Simulation summary

According to r²SCAN, BaGe3O4 (space group P-62c) has a m_h* (harmonic average over directions) of 0.820 m0.

At the r2SCAN+rVV10 level, PbSnSe₂ (space group No. 38) shows an electron effective mass of 0.22 m0.

At the HSE06+BSE level, SrCaSCl2 (space group P2/m) shows a binding energy of the first direct exciton of 0.923 eV and a 589 nm refractive index with excitonic contributions included of 1.965.

At the r²SCAN level, Co₄PdCu (space group No. 174) shows a DOS within ~0.2 eV of E_F of 0.728 states/eV per atom, a spin polarisation of the electronic states near the Fermi level of -62.58 % and a highest spin magnetic moment among all atomic sites of 1.951 μ_B.